We ran r²SCAN on ZnRbAs (#194) and found that its crystal density is 4.41 g cm⁻³, its energy relative to competing phases is -88 meV per atom and its energy of cohesion is 2.27 eV per atom.
We ran GGA-PBE on Nb2N3 (#62) and found that its crystal density is 7.51 g cm⁻³, its energy relative to competing phases is 51 meV per atom, its energy of cohesion is 6.88 eV per atom and its density of states at the Fermi energy is 0.27 per eV per atom.
We ran r²SCAN on Cr2PdO4 (#2) and found that its crystal density is 5.86 g cm⁻³ and its energy of cohesion is 5.02 eV per atom.
We ran r²SCAN on CoLiF4 (#4) and found that its crystal density is 3.72 g cm⁻³, its energy relative to competing phases is 22 meV per atom and its energy of cohesion is 4.14 eV per atom.
When PtI2O6 (#2) is calculated with r2SCAN+D4, the crystal density is 6.58 g cm⁻³ and the energy relative to competing phases is 119 meV per atom.
We ran GGA-PBEsol on V4CoTe4 (#87) and found that its crystal density is 7.53 g cm⁻³ and its density of states at the Fermi energy is 0.89 per eV per atom.
When Li2SnF6 (P-31m) is calculated with r2SCAN+rVV10, the crystal density is 4.36 g cm⁻³, the energy relative to competing phases is -82 meV per atom and the energy of cohesion is 4.37 eV per atom.
Experiment gives AgHoSe2 (tetragonal, AgYbS2 type, I41md) a density of 7.42 g/cm³ (X-ray). We ran r²SCAN on AgHoSe2 (#156) and found that its crystal density is 6.85 g cm⁻³ and its energy relative to competing phases is 18 meV per atom.
When Bi3O4Br2 (Cmmm) (no spin) is calculated with r2SCAN+rVV10, the crystal density is 8.54 g cm⁻³ and the energy of cohesion is 3.63 eV per atom.
When FeSc2O5H (#9) is calculated with r²SCAN, the crystal density is 3.64 g cm⁻³, the energy relative to competing phases is 82 meV per atom and the energy of cohesion is 5.96 eV per atom.
We ran r2SCAN+U on Na3Cr3Ti2O10 (Cm) and found that its crystal density is 3.82 g cm⁻³ and its energy relative to competing phases is 7 meV per atom.
When La3Pd2Au2Zn4 (Immm) is calculated with r²SCAN, the crystal density is 9.19 g cm⁻³, the energy relative to competing phases is -5 meV per atom, the energy of cohesion is 3.69 eV per atom and the density of states at the Fermi energy is 0.58 per eV per atom.
When holmium monosulfide (#225) is calculated with r2SCAN+rVV10, the crystal density is 8.05 g cm⁻³, the energy relative to competing phases is -50 meV per atom and the density of states at the Fermi energy is 0.41 per eV per atom.
We ran LDA on Ir5FeLu3 (#74) and found that its crystal density is 17.54 g cm⁻³ and its density of states at the Fermi energy is 0.75 per eV per atom.
We ran r²SCAN on MoCrLiCl7 (#5) and found that its crystal density is 2.99 g cm⁻³, its energy relative to competing phases is 32 meV per atom and its energy of cohesion is 3.46 eV per atom.
When K2Mn5F12 (R-3) is calculated with r2SCAN+U, the crystal density is 3.76 g cm⁻³ and the energy relative to competing phases is 44 meV per atom.
When Mg4TeSe3 (#121) is calculated with r2SCAN+rVV10, the crystal density is 3.46 g cm⁻³, the energy relative to competing phases is 29 meV per atom and the energy of cohesion is 3.57 eV per atom.
When Li2Gd3Mg13Ru2 (Pmmm) is calculated with r²SCAN, the crystal density is 3.80 g cm⁻³, the energy relative to competing phases is 83 meV per atom, the energy of cohesion is 2.53 eV per atom and the density of states at the Fermi energy is 0.44 per eV per atom.
We ran r2SCAN+U+rVV10 on Fe2Br3Cl3 (#155) and found that its crystal density is 4.06 g cm⁻³.
We ran r²SCAN on Al4CuMn3 (#139) and found that its crystal density is 5.15 g cm⁻³, its energy relative to competing phases is 24 meV per atom, its energy of cohesion is 3.77 eV per atom and its density of states at the Fermi energy is 0.42 per eV per atom.
When Pt2YB2 (#15) (treated as non-magnetic) is calculated with GGA-PBE, the crystal density is 11.38 g cm⁻³, the energy of cohesion is 6.31 eV per atom and the density of states at the Fermi energy is 0.44 per eV per atom.
We ran r²SCAN on Cr3S8 (#148) and found that its crystal density is 3.56 g cm⁻³, its energy relative to competing phases is 63 meV per atom and its energy of cohesion is 3.75 eV per atom.
When TaTlCs2S4 (#36) is calculated with r2SCAN+rVV10, the crystal density is 4.87 g cm⁻³, the energy relative to competing phases is 32 meV per atom and the energy of cohesion is 4.33 eV per atom.
We ran r2SCAN+rVV10 on CaSr3SiI4 (#12) and found that its crystal density is 3.89 g cm⁻³, its energy relative to competing phases is 51 meV per atom and its energy of cohesion is 3.52 eV per atom.
When Cr2Mn3F12 (#148) is calculated with r2SCAN+U, the crystal density is 3.84 g cm⁻³ and the energy relative to competing phases is 63 meV per atom.
When AuTlBr4 (#12) is calculated with r2SCAN+rVV10, the crystal density is 6.31 g cm⁻³, the energy relative to competing phases is 17 meV per atom and the energy of cohesion is 2.45 eV per atom.
We ran r²SCAN on LuLaS3 (#63) and found that its crystal density is 5.76 g cm⁻³, its energy relative to competing phases is -17 meV per atom and its energy of cohesion is 5.87 eV per atom.
We ran r²SCAN on Na2BrCl3 (R-3m) and found that its crystal density is 2.42 g cm⁻³, its energy relative to competing phases is 19 meV per atom and its energy of cohesion is 2.64 eV per atom.
When potassium iron(II) fluoride (#12) is calculated with r²SCAN, the crystal density is 3.54 g cm⁻³, the energy relative to competing phases is 46 meV per atom and the energy of cohesion is 4.28 eV per atom.
When Zr3Cu4Ba2S10 (#12) is calculated with GGA-PBEsol, the crystal density is 4.57 g cm⁻³.
Measurements on ZrO2 (P42/nmc) find a density of 6.1 g/cm³ (tetragonal, high-temperature form). Measurements on ZrO2 (monoclinic, P21/c) find a cohesive energy of 7.63 eV per atom (atomization enthalpy at 298 K, thermochemical cycle). When t-zirconia is calculated with r²SCAN, the crystal density is 6.04 g cm⁻³, the energy relative to competing phases is 27 meV per atom and the energy of cohesion is 7.51 eV per atom.
Measurements on Li2SiO3 (Cmc21) find a density of 2.52 g/cm³. We ran r2SCAN+rVV10 on lithium metasilicate (#36) and found that its crystal density is 2.58 g cm⁻³, its energy relative to competing phases is -45 meV per atom and its energy of cohesion is 5.53 eV per atom.